As measured, unstrained MgGeP2 (sphalerite, F-43m) has a band gap of 2.0 eV. Within hybrid DFT (HSE06), chalcopyrite magnesium germanium phosphide (+1.6% uniaxial strain along [001]) is found to have a computed band gap of 2.25 eV.

Within HSE03, PdCl4 (space group I41md) (remark: doubtful) is found to have a computed band gap of 0.77 eV.

WVN (space group P31m, #157) was studied in MN15-L, where its computed band gap equals 0.00 eV.

SnPdF6 (space group R-3m, #166) was studied in PBEsol0, where its computed band gap equals 2.99 eV.